Computed values

r²SCAN predicts that the (10-12) surface of HgAs2O6 (space group P-31m) has a surface energy of 0.64 J/m^2. r²SCAN gives Rb2MgZn2Si2H10(11-1) surface (space group C2/m, #12) (remark: perhaps lowered by a distortion) a surface energy of 0.21 J/m^2. r²SCAN predicts that La7YO12(0001) surface (space group P3m1, #156) has a surface energy of 0.82 J/m^2. r²SCAN gives Na3CdSbO5(-131) surface (space group P-1, #2) a surface energy of 0.73 J/m^2. r²SCAN gives Na11Sb3S16(101) surface (space group P1, #1) a surface energy of 0.26 J/m^2. r²SCAN gives Cu2ZnGeSe2S2(110) surface (space group Pmn2_1, #31) a surface energy of 0.30 J/m^2. r²SCAN gives the (101) surface of Y2Nb2O7 (space group I41md) a surface energy of 0.80 J/m^2. r²SCAN predicts that 6H-SiC(11-20) surface has a surface energy of 3.09 J/m^2. Measurements on SiC (hexagonal, P63mc) find a mean surface energy of 3 J/m². r²SCAN predicts that the (001) surface of Zr3NbP8 (space group Pm) has a surface energy of 1.17 J/m^2. r²SCAN+rVV10 gives BaRhPd7Bi24(10-11) surface (space group R3, #146) a surface energy of 0.61 J/m^2. r²SCAN gives Hf5W2C6O2(10-17) surface (space group R-3m, #166) a surface energy of 1.74 J/m^2. r²SCAN+rVV10 predicts that the (011) surface of CsRbC2O4 (space group P21/c) has a surface energy of 0.34 J/m^2. r²SCAN predicts that Ba2PdAu2(010) surface (space group Cmcm, #63) has a surface energy of 0.31 J/m^2. r²SCAN gives Rb31BaAcTi7O32(100) surface (space group P1, #1) a surface energy of 0.40 J/m^2. r²SCAN predicts that Ti7Tl2Ga2B8(001) surface (space group Pm, #6) has a surface energy of 0.68 J/m^2. r²SCAN predicts that MgNiN(001) surface (space group P4_2/mmc, #131) has a surface energy of 1.18 J/m^2.